Calculations on tetragonal Be$_2$CuGaSe$_4$ (I-42m) with GGA-PBEsol yield a lowest optical phonon at the zone centre (negative if imaginary) of 93.62 cm⁻¹, a mean electronic relative permittivity of 8.012 and a long-wavelength refractive index (mean over directions) of 2.830.